DFT (r2SCAN) gives the Va$_\text{Pt}$[0] defect (10-fold site) in Pt$_5$SnSb (space group P4/mmm, No. 123) (28 atoms/cell) a density of states within about 0.4 eV of the Fermi level of 0.367 states/eV per atom.
DFT-PBEsol predicts that the Pt$_\text{Au}$ defect (site 2 of 3) in Pd$_6$Au$_5$Zn (space group Immm, No. 71) (6.67% Pt substitution) has a lattice constant a of 3.999 Å, a lattice constant b of 7.703 Å, a lattice constant c of 11.98 Å, a mean distance from the doped site to its 12 nearest neighbours of 2.792 Å and a change in volume per atom of -0.517 %.
DFT (r2SCAN) predicts that PdZrSb2 (space group P4/nmm) has a volume of 21 Å³/atom.
DFT (LDA) predicts that the Va$_\text{Sc}$[0] defect (15-fold site) in Sc$_{10}$As$_3$Se$_3$ (space group P31m, No. 157) (relative to the pure elements, supercell of 48 atoms) (remark: doubtful: it includes the strain energy of another functional's geometry) has a formation energy of 2.2 eV.
DFT (LDA) predicts that the (001) surface of Ca2CdO3 (space group Immm) (20.0 Å film) has an ionization energy of 3.8 eV.
In experiments on Zr2Si (tetragonal, I4/mcm), the formation enthalpy is -208.5 kJ/mol. r2SCAN+SOC gives Zr2Si (space group P-62m) a formation energy of -0.8 eV/atom.
DFT (LDA) predicts that a (11$\bar{2}$0)-oriented surface of YScCSe (space group R3m, No. 160) (slab thickness = 7.1 Å) has an ionization energy of 4.0 eV.
DFT (r2SCAN) predicts that a neutral Ni vacancy (7-fold site) in SrNi3Si2 (space group P63/mmc) (36-atom cell, from the pure elements) has a formation energy of 1.4 eV.
r2SCAN+rVV10 predicts that the Fe$_\text{Pd}$ defect in B2 PdIn (on 1 of 16 sublattice sites) has a substitution energy of 1.7 eV.
MACE-MPA-0 (machine-learned potential) predicts that CoPt$_3$ (space group I4/mmm, No. 139) has a lowest optical phonon at the zone centre (negative if imaginary) of 98.41 cm⁻¹.
DFT-PBEsol gives the C$_\text{i}$[0] defect in VCuGa$_2$ (space group P4/mmm, No. 123) (relative to the pure elements, supercell of 32 atoms) a formation energy of 1.5 eV.
DFT (LDA) predicts that the (110) surface of ZnTiO3 (space group P-1) (11.7 Å film) has a surface energy of 1.2 J/m2.
SevenNet-l3i5 (machine-learned potential) gives the Va$_\text{Li}$[0] defect (3-fold site) in anticotunnite Li$_2$S (48-atom simulation cell, Li-rich chemical potentials) a formation energy of 1.9 eV.
MACE-MPA-0 (machine-learned potential) predicts that a (001)-oriented surface of Mg$_2$Pd$_2$Ga$_3$ (space group C2/m, No. 12) (slab thickness = 6.2 Å) has a surface energy of 1.0 J/m2.
hybrid DFT (HSE06) gives a (110)-oriented surface of Hf$_2$Ru (space group P4/mmm, No. 123) (slab thickness = 4.5 Å) a work function of 3.8 eV.
PET-OMAD-S (machine-learned potential) predicts that the Y$_\text{Sc}$ defect (next to 1 Fe, 6 Sc and 7 Zn) in Sc$_6$FeZn$_5$ (space group C2/m, No. 12) (on 1 of 12 sublattice sites) has a substitution energy of 0.3 eV.
DFT-PBEsol gives AgCuF$_6$ (space group R$\bar{3}$, No. 148) a largest spin moment on one atom of 0.595 μB.
TM predicts that a (110)-oriented surface of Ba$_2$ZnSn (space group Fm$\bar{3}$m, No. 225) (slab thickness = 8.7 Å) (remark: doubtful) has a work function of 2.9 eV.
DFT-PBEsol predicts that HfZrCoAs (space group P21/m) has a bulk modulus of 159 GPa.
DFT-PBEsol predicts that KLi$_2$As (space group R$\bar{3}$m, No. 166) has a formation energy of -0.6 eV/atom.
HSE12s predicts that a (10$\bar{1}$0)-oriented surface of Na$_6$OTe$_2$ (space group P$\bar{3}$m1, No. 164) (slab thickness = 5.9 Å) has an electron affinity of 3.4 eV.
hybrid DFT (HSE06) gives the O$_\text{i}$[0] defect in LiV$_3$O$_8$ (space group P2$_1$/m, No. 11) (48 atoms/cell) a calculated widest gap near the Fermi level of 2.313 eV and a calculated gap between filled and empty levels of 2.313 eV.
MACE-MPA-0 (machine-learned potential) predicts that Nb$_2$Ru (space group I4/mmm, No. 139) has a formation energy of -0.2 eV/atom.
DFT-PBEsol predicts that a (100)-oriented surface of HfPtPd$_2$ (space group I4/mmm, No. 139) (slab thickness = 4.0 Å) has a surface energy of 2.2 J/m2.